Q: What does PBEsol give for Hf4Zr3N7 (space group R-3m) (+0.5% uniaxial strain along [0001])?
A: The density of states within about 0.4 eV of the Fermi level is 0.301 states/eV per atom, the energy relative to the unstrained cell is 0.295 meV/atom and the uniaxial stress, positive in tension is 1.707 GPa.

Task: estimate the r²SCAN result for TlGaSb2 (space group P-4m2).
Answer: bulk modulus 43 GPa